First-principles data

| Formula | System | Functional | Remark | Result |
|---|---|---|---|---|
| gas-phase reaction Ru(acac)3 + H2O → Ru(OH)(acac)2 + Hacac | acac: acetylacetonato | PBE0-D3(BJ) | not checked against measurements | enthalpy change of the reaction at 298 K 130.9 kJ mol⁻¹; ΔS_rxn at 298 K and 1 bar 63 J/(mol K) |
| a-In-Zn-O (cation ratio In:Zn = 1:5) | O atom (bonded to 4 Zn; 3.90 Å from the defect) at interstitial H (charge +1; as a hydroxyl; nearest metals Zn at 2.5 Å, Zn at 2.5 Å, Zn at 2.6 Å, Zn at 2.7 Å and Zn at 2.8 Å) | DFT (r2SCAN) | not checked against measurements; a learned potential made the glass; includes a lasting rearrangement of the glass; without the cell's charged background, about 0.2 eV higher per unit of positive charge; with the core hole its sign may differ | O 1s binding energy shift in the initial-state approximation, relative to the O mean in the pristine film 0.38 eV; initial-state chemical shift of the O 1s XPS binding energy from the same atom's defect-free value 0.00 eV |
| Hf single atom on pristine 1T-phase SnS₂ monolayer, free-standing | - | RPBE on r2SCAN+rVV10 geometries | the same calculation in r2SCAN+rVV10 missed its lab check; may not be converged | −ΔE_ads at the most stable site, relative to the free atom 8.38 eV; saddle-point energy for permeation relative to the free atom -4.60 eV |
| freestanding (001)-oriented HfO₂ thin film 3 cation layers thick, cut from the ferroelectric orthorhombic Pca2_1 phase | c-axis polarization, per 26 Å² cell: 1 extra OH⁻ on the positive side, 1 extra H⁺ on the negative side | HSE06 on r2SCAN+rVV10 geometries | not checked against measurements; sensitive to the arrangement of H; the k-mesh can miss a band edge | ionization potential (IP) on the positive-polarization side 6.89 eV; ionization energy of the negative polar surface 7.14 eV; electron affinity of the positive polar surface 2.08 eV; electron affinity of the negative polar surface 2.34 eV; calculated VBM–CBM gap (counting any surface states) 4.81 eV |